DFT results

When monoclinic Au3 Pd1 Sb1 (space group No. 10) is calculated with PET-OMat-S (machine-learned potential), the E_form is -0.06 eV/atom. We ran r2SCAN on AuBO2 (space group R-3m) and found that its average electron speed at the Fermi level is 2.810 10⁵ m/s.